{"compound": "amorphous oxide of In and Ga in the atomic ratio 1:2", "system": "Ga atom (neighbours O at 1.80, 1.80 and 1.85 Å; nearest metal Ga at 3.18 Å; 1.88 Å from the defect) at an O vacancy with one H 3.7 Å away (charge 0; as H on metal; the missing O was bonded to 3 Ga; the metals nearest to the vacant site are Ga at 1.8 Å, Ga at 1.9 Å, In at 2.7 Å, Ga at 2.9 Å and Ga at 3.8 Å)", "method": "DFT (r2SCAN)", "remark": "not checked against measurements; a learned potential made the glass; this method's Ga and In couplings were 30 to 70% too small in two measured radicals; the isotropic part lacks core polarization; this form is never the stable one in HSE06", "isotropic ⁶⁹Ga hyperfine coupling [MHz]": 287, "principal ⁶⁹Ga hyperfine value (smallest in size) [MHz]": 268, "principal ⁶⁹Ga hyperfine value (middle in size) [MHz]": 270, "principal ⁶⁹Ga hyperfine value (largest in size) [MHz]": 322}
{"compound": "gas-phase ligand-exchange reaction SnH(CH₃)₃ + BH₃ → SnH₂(CH₃)₂ + BH₂CH₃", "method": "r2SCAN-D4//ωB97X-D3(BJ)", "remark": "not checked against measurements", "activation enthalpy at 298 K (from separated reactants, singlet path) [kJ/mol]": 11.1}